trigonal YFeI (#164), keeping the YGaI lattice | r2SCAN+D3(BJ) | mean NN distance: 2.871 Å | mean Fe-site bond distance (CN = 3): 2.399 Å
La2ScGaO6 (C2/m), on the lattice of La2ScAlO6 | HSE06 | mean NN distance: 2.043 Å | mean Ga-site bond distance (CN = 6): 1.960 Å
AgInTeS (I212121), +2% uniaxial strain along [100], other dimensions held | r2SCAN | mean NN distance: 2.617 Å | shortest center-to-vertex distance in the Te coordination polyhedron: 2.790 Å | first-shell Te bond distance (max.): 2.818 Å
tetragonal Fe3Cu (#123), keeping the Fe3Ir lattice | PBEsol | mean NN distance: 2.516 Å | mean Cu-site bond distance (CN = 8): 2.516 Å
orthorhombic Ag7In (#47), keeping the Ag7Al lattice | r2SCAN | mean NN distance: 2.853 Å | mean In-site bond distance (CN = 12): 2.911 Å
tetragonal NaFe2Sb2 (#139), +1.6% uniaxial deformation along [100], cell otherwise fixed | PBEsol | mean NN distance: 2.708 Å | shortest center-to-vertex distance in the Fe coordination polyhedron: 2.472 Å | first-shell Fe bond distance (max.): 2.603 Å
tetragonal Cu2CdSnSe4 (#82), keeping the Cu2ZnSnSe4 lattice | r2SCAN | mean NN distance: 2.415 Å | mean Cd-site bond distance (CN = 4): 2.601 Å
B2Al2NP3 (P3m1), +1% uniaxial strain along [11-20], other dimensions held | r2SCAN | mean NN distance: 1.950 Å | shortest center-to-vertex distance in the B coordination polyhedron: 1.589 Å | first-shell B bond distance (max.): 2.031 Å
rhombohedral YNiCuZn (#160), +2% uniaxial deformation along [11-20], cell otherwise fixed | r2SCAN | mean NN distance: 2.521 Å | shortest center-to-vertex distance in the Ni coordination polyhedron: 2.437 Å | first-shell Ni bond distance (max.): 3.023 Å
monoclinic Fe9Ge (#12), +2.4% uniaxial deformation along [001], cell otherwise fixed | PBEsol | mean NN distance: 2.424 Å | shortest center-to-vertex distance in the Fe coordination polyhedron: 2.412 Å | first-shell Fe bond distance (max.): 2.931 Å
Hf3Si3N8 (C2), +1% biaxial strain in the (001) plane, other dimensions held | r2SCAN | mean NN distance: 1.801 Å | shortest center-to-vertex distance in the Si coordination polyhedron: 1.698 Å | first-shell Si bond distance (max.): 1.867 Å
stannite Cu2ZnGeS4 (I-42m), +1.5% shear strain between [001] and [100] | r2SCAN | mean NN distance: 2.272 Å | shortest center-to-vertex distance in the Ge coordination polyhedron: 2.252 Å | first-shell Ge bond distance (max.): 2.258 Å
Hg5S3Se2 (Cm), +2.4% uniaxial strain along [010], other dimensions held | r2SCAN | mean NN distance: 2.609 Å | shortest center-to-vertex distance in the Hg coordination polyhedron: 2.583 Å | first-shell Hg bond distance (max.): 2.699 Å
monoclinic LaSc3As4Se4 (#6), keeping the LaSc3As4Te4 lattice | HSE06 | mean NN distance: 2.804 Å | mean Se-site bond distance (CN = 7): 3.132 Å
WRu2Ni3Al4 (P4mm), +3% uniaxial strain along [110], other dimensions held | r2SCAN | mean NN distance: 2.518 Å | shortest center-to-vertex distance in the Ni coordination polyhedron: 2.472 Å | first-shell Ni bond distance (max.): 2.974 Å
CsLiFeS2 (Cmme), spins 120° spiral | PBEsol | mean NN distance: 2.585 Å